Computed values

[DFT-PBEsol] orthorhombic Ta₃Pd [Cmmm], external pressure of 12 GPa: calculated band-gap energy = 0.00 eV
[revTPSS] Sn5STe4 [Imm2], +3% biaxial strain in the (100) plane (remark: doubtful: the gap is so narrow that the bands may be crossed or inverted): calculated band-gap energy = 0.03 eV
[DFT-HSE06] monoclinic MgMn₂Hg₂Te₅ [Cm], AFM stacking of FM (010) layers: calculated band-gap energy = 1.59 eV
[DFT-HSE06] tetragonal Lu₈AsP₃Sb₄ [I4/mmm]: calculated band-gap energy = 0.00 eV